Computed values

[r²SCAN+rVV10] bare β-Si3N4 (0001) surface, Ge atom (in GeH3; bonded to 3 H, and to N of the surface) of reacted GeH4 (split into GeH3 (on N and Si) and H (on Si)), coverage 0.67 per nm² (remark: the surface is metastable, as it has a lower form; other products may be lower): shortest Ge-H bond distance = 1.51 Å, largest bonded Ge–H distance = 1.66 Å, distance from adsorbate Ge to the bonded surface N atom = 1.81 Å, vertical position with respect to the top non-H surface atom prior to adsorption = 1.3 Å